Simulation summary

At the HSEsol level, the (11-20) surface of O3-type NaCrS2 (space group R-3m) (5.3 Å film) (remark: doubtful: the cells may be in different spin or electronic states, so their differences needn't come from the stated change) shows an ionization potential of 4.57 eV.
According to DFT (LDA), an orthorhombic K2Au2GeSe4(010) slab (space group Fddd) (7.0 Å thin film) has an ionization potential of 5.31 eV.
At the PBE+D4 level, a monoclinic GaAlO3(001) slab (16.8 Å thin film) shows an ionization potential of 7.15 eV.
At the MS2 level, a slab model of the (110) surface of cadmium(II) telluride (with a thickness of about 14 Å) shows an ionization potential of 5.37 eV.
At the DFT (PBEsol) level, a slab model of the (100) surface of TaPO5 (with a thickness of about 10 Å, orientation given in the ordered crystal's own axes) shows an ionization potential of 7.55 eV.
At the PBE+D3(BJ) level, a 2D sheet of monoclinic Bi3SbTe6 (space group Cm) (2-layer) (remark: doubtful) shows an ionization potential of 4.92 eV.
According to DFT (r2SCAN), a trigonal Ga2AlAsSb2(11-20) slab (space group P3m1) (4.2 Å thin film) has an ionization potential of 5.30 eV.
At the PBE+D3(BJ) level, a tetragonal ordered Ga0.8Al0.2P(100) slab (space group I-4m2) (3.9 Å thin film) shows an ionization potential of 5.70 eV.